First-principles data

When the (001) facet of La2Ni3Si2 [C2/m, #12] (11.9 Å slab) is calculated with DFT-LDA, the mean density of states in a window of roughly ±0.2 eV centred on EF is 0.710 states/eV per atom. When the (001) facet of Fe2Co [Fmmm, #69] (5.9 Å slab) is calculated with GGA-PBEsol, the total magnetic moment per atom is 2.39 μ_B/atom. We ran r2SCAN meta-GGA on a (010) film of Ag2AlF5 (about 14 Å thick (on the ordered crystal's own axes), with H for the outermost F) and found that its ionization energy is 6.03 eV. When the (001) facet of MoCr [Fd-3m, #227] (12.0 Å slab) is calculated with WC (remark: doubtful), the largest local spin magnetic moment μ_spin is 3.200 Bohr magnetons. When BaCu2Si [Pmmn, #59] is calculated with r2SCAN meta-GGA, the lattice constant a is 4.190 Å, the length of lattice vector b is 6.627 Å, the unit-cell parameter c is 6.083 Å, the mass per unit volume is 5.751 g cm⁻³, the average nearest-neighbor distance ⟨dNN⟩ is 2.613 Å and the shortest interatomic distance is 2.426 Å. When the (010) facet of Sr2PtZn [P21/m, #11] (4.4 Å slab) is calculated with BEEF-vdW (remark: doubtful: it includes the strain energy of another functional's geometry), the surface energy per unit area is 0.50 J m⁻². When Al3B2P3As2 [R3m, #160] is calculated with HSE12s (remark: doubtful: the step to a band edge, which was taken from another method's bands, may not hold here), the calculated largest gap near EF is 1.374 eV and the calculated HOMO-LUMO gap is 1.374 eV. When neutral ruthenium on the tungsten site (RuW) in Ta2WRu [Fm-3m, #225] (32 atoms/cell) is calculated with HSE06 hybrid DFT, the mean density of states in a window of roughly ±0.4 eV centred on EF is 0.284 states/eV per atom. We ran r2SCAN meta-GGA on AgCu3Al6 [P3m1, #156] and found that its mean density of states in a window of roughly ±0.4 eV centred on EF is 0.250 states/eV per atom. We ran r2SCAN meta-GGA on the (100) surface of Ir2Co [C2/m] (18.6 Å film) and found that its average nearest-neighbor distance ⟨dNN⟩ is 2.559 Å, its slab thickness d between the centres of the outermost atoms is 17.44 Å and its shortest interatomic distance is 2.507 Å. When a neutral fluorine-site vacancy (VF) in Rb2SiH5F [I4mm, #107] (36 atoms/cell) is calculated with AM05, the M_tot per cell is 1 Bohr magnetons and the largest local spin magnetic moment μ_spin is 0.032 Bohr magnetons. When CuAgAl2S3Te [P1, #1] is calculated with r2SCAN meta-GGA, the isotropic shear modulus μ (Hill approximation) is 26.07 GPa, the VRH-averaged elastic modulus E is 69.37 GPa, the enthalpy of mixing ΔH_mix from the C2 end members Cu2Al2S3Te and Ag2Al2S3Te is 11.99 meV per atom, the polycrystalline Poisson's ratio ν (Hill average) is 0.330, the longitudinal sound speed in the polycrystalline material is 4.899 km s⁻¹ and the S-wave velocity of the polycrystalline material is 2.466 km s⁻¹. We ran GGA-PBEsol on a neutral P vacancy in In3PAs2 [P-3m1] (24-atom cell) and found that its mean density of states in a window of roughly ±0.4 eV centred on EF is 0.400 states/eV per atom. When vanadium at the iron position in LiLa2FeO6 [R-3, #148] (sublattice concentration 1/4) is calculated with r2SCAN meta-GGA (remark: not the ground state), the M_tot per cell is 9 Bohr magnetons and the largest local spin magnetic moment μ_spin is 2.464 Bohr magnetons. We ran GGA-PBEsol on the (110) facet of In6AsSb5 [Amm2, #38] (8.4 Å slab) and found that its mean density of states in a window of roughly ±0.2 eV centred on EF is 0.375 states/eV per atom. When a (001)-cut slab of CrAl12 (ca. 8 Å thick) is calculated with r2SCAN meta-GGA, the calculated Eg is 0.00 eV. We ran PET-OMat-S+D3(BJ) (machine-learned potential) on sulfur at the arsenic position (SAs) (site 7 of 7) in InGa5AlAs7 [Cm, #8] (sublattice concentration 1/21) and found that its ΔE_sub is -0.41 eV. We ran HISS on a sheet of CoO8Cl2 [R-3] (2 layers) and found that its conduction band minimum below the vacuum level is 3.88 eV. When the (100) facet of argutite (GeO2) (11.1 Å slab) is calculated with DFT-LDA (remark: doubtful: it includes the strain energy of another functional's geometry), the surface energy per unit area is 1.41 J m⁻². When the (110) facet of Heusler TaNi2Ga (6.3 Å slab) is calculated with r2SCAN meta-GGA, the work function Φ is 4.54 eV. When the (10-10) facet of Cu2Al [P-3m1, #164] (7.1 Å slab) is calculated with HISS (remark: doubtful: the cells may differ in a second way, such as a distortion that only some of them made, so their differences needn't come from the stated change), the work function Φ is 4.45 eV. When magnesium at the titanium position (Mg_Ti) in TiV3 [Fm-3m, #225] (sublattice concentration 1/8) is calculated with HSE06 hybrid DFT, the mean density of states in a window of roughly ±0.4 eV centred on EF is 1.186 states/eV per atom. We ran DSH on a neutral O vacancy in KHO [P21/c] (24-atom cell) and found that its calculated largest gap near EF is 7.474 eV and its calculated HOMO-LUMO gap is 7.474 eV. When SnGe [P63/mmc, #194] is calculated with r2SCAN meta-GGA, the volume per atom is 28.8 Å³ per atom.